Simulation summary

With r2SCAN meta-GGA, we obtain for the (110) surface of B2 CoAl (Pm-3m) (8.0 Å film) a surface energy σ of 2.5 J/m². Calculations on the anatase hafnium(IV) oxide(001) surface (I4_1/amd) (d_slab = 7.8 Å) with MACE-MPA-0 (machine-learned potential) yield a surface energy σ of 1.2 J/m². With PET-MAD-S 1.6 (machine-learned potential), we obtain for the Ge1 Si1 W1(010) surface (Cmcm) (d_slab = 4.0 Å) a surface energy σ of 1.5 J/m². With DFT (PBE), we obtain for the (010) surface of NbWO4 (Cmmm) (7.1 Å film) a surface energy σ of 1.0 J/m². Calculations on the Br1 K1 O3(11-20) surface (R3m) (d_slab = 9.1 Å) with PBE+D3(BJ) (remark: doubtful: it includes the strain energy of another functional's geometry) yield a surface energy σ of 0.3 J/m². Calculations on the Au1 Pd1 Sn8(010) surface (C222) (d_slab = 17.7 Å) with DFT (PBE) yield a surface energy σ of 0.3 J/m². With MACE-MPA-0+D3(BJ) (machine-learned potential), we obtain for the Ga2 N1 P1(100) surface (Pmn2_1) (d_slab = 7.0 Å) a surface energy σ of 0.8 J/m². With r2SCAN meta-GGA, we obtain for the N5 Ti2 V1 Zr2(010) surface (Imm2) (d_slab = 4.4 Å) (remark: doubtful: it includes the strain energy of another functional's geometry) a surface energy σ of 1.4 J/m². With PW91, we obtain for the Ga2 In1 N3(110) surface (Cmc2_1) (d_slab = 9.9 Å) (remark: doubtful: it includes the strain energy of another functional's geometry) a surface energy σ of 1.7 J/m². With SevenNet-l3i5 (machine-learned potential), we obtain for the orthorhombic perovskite strontium tin oxide(001) surface (Pnma) (d_slab = 11.6 Å) a surface energy σ of 1.1 J/m². Calculations on the ordered Si1.5Ge0.5C(100) surface (Imm2) (d_slab = 7.8 Å) with SevenNet-l3i5 (machine-learned potential) yield a surface energy σ of 1.1 J/m². Calculations on the ordered Cd0.5Zn0.5Se(11-20) surface (R3m) (d_slab = 16.8 Å) with Stillinger-Weber (force field) yield a surface energy σ of 0.8 J/m². Calculations on the (11-20) surface of HgCd2ZnO4 (P3m1) (8.7 Å film) with SevenNet-0 (machine-learned potential) yield a surface energy σ of 0.4 J/m². With DFT (PBE), we obtain for the As2 Cu1 Sn1(110) surface (I-42d) (d_slab = 4.1 Å) a surface energy σ of 0.5 J/m². Calculations on the Fe1 Mn1(110) surface (Pm-3m) (d_slab = 3.9 Å) with PET-OMat-S (machine-learned potential) yield a surface energy σ of 2.4 J/m². Calculations on the Co1 Fe4(110) surface (I4/m) (d_slab = 9.0 Å) with BLYP (remark: doubtful: it includes the strain energy of another functional's geometry) yield a surface energy σ of 2.1 J/m². Calculations on the Pb1 Sc3(100) surface (I4/mmm) (d_slab = 6.5 Å) with rVV10 (remark: doubtful: it includes the strain energy of another functional's geometry) yield a surface energy σ of 1.2 J/m². Calculations on the Al2 C2 Ti1 W3(11-20) surface (P3m1) (d_slab = 6.0 Å) with DFT (PBEsol) yield a surface energy σ of 2.9 J/m². With TPSS, we obtain for the B1 magnesium telluride(001) surface (d_slab = 17.9 Å) (remark: doubtful: it includes the strain energy of another functional's geometry) a surface energy σ of 0.3 J/m². With rSCAN, we obtain for the As3 Ga3 In2 N2(100) surface (Imm2) (d_slab = 3.9 Å) (remark: doubtful: it includes the strain energy of another functional's geometry) a surface energy σ of 0.5 J/m². Calculations on the fcc nickel(110) surface (d_slab = 8.6 Å) with PET-OMat-S (machine-learned potential) yield a surface energy σ of 2.5 J/m². Experiment gives Ni (Fm-3m) a mean surface energy of 2.28 J/m² (crystal-vapor). With revPBE, we obtain for the ordered Mg0.5Zn0.5O(11-20) surface (P3m1) (d_slab = 6.6 Å) (remark: doubtful: it includes the strain energy of another functional's geometry) a surface energy σ of 1.0 J/m². Calculations on the phenacite-type trigermanium tetranitride(0001) surface (d_slab = 4.7 Å) with DFT-LDA (remark: doubtful: it includes the strain energy of another functional's geometry) yield a surface energy σ of 2.4 J/m². With optB88-vdW, we obtain for the Hf1 Re1 Si1(10-10) surface (P-62m) (d_slab = 12.0 Å) (remark: doubtful: it includes the strain energy of another functional's geometry) a surface energy σ of 3.0 J/m². Calculations on the (110) surface of rock-salt LiCl (Fm-3m) (7.2 Å film) with DFT (PBE) (remark: doubtful: it includes the strain energy of another functional's geometry) yield a surface energy σ of 0.3 J/m². Calculations on the (001) surface of cerussite (PbCO3) (Pnma) (4.3 Å film) with DFT (PBE) yield a surface energy σ of 0.2 J/m². Calculations on the Mn3 Sn1(0001) surface (P6_3/mmc) (d_slab = 4.2 Å) with vdW-DF-C09 (remark: doubtful: it includes the strain energy of another functional's geometry) yield a surface energy σ of 2.1 J/m². Calculations on the (010) surface of InGaAl2N4 (Cm) (8.1 Å film) with r²SCAN+D4 (remark: doubtful: it includes the strain energy of another functional's geometry) yield a surface energy σ of 2.0 J/m². With EAM (force field), we obtain for the (100) facet of Au (gold) (I4/mmm) (d_slab = 8.5 Å) a surface energy σ of 1.5 J/m². In experiments on Au (Fm-3m), the mean surface energy is 1.41 J/m² (near melting point). Calculations on the L11 NiCu(10-10) surface (d_slab = 4.4 Å) with SevenNet-0 (machine-learned potential) yield a surface energy σ of 1.7 J/m². Calculations on the As1 Cu1 Si1 Zr1(100) surface (P4/nmm) (d_slab = 3.6 Å) with DFT (PBE) (remark: doubtful: it includes the strain energy of another functional's geometry) yield a surface energy σ of 1.4 J/m². Calculations on the ordered CsBr0.5Cl0.5(11-20) surface (R-3m) (d_slab = 5.0 Å) with DFT (PBEsol) yield a surface energy σ of 0.2 J/m².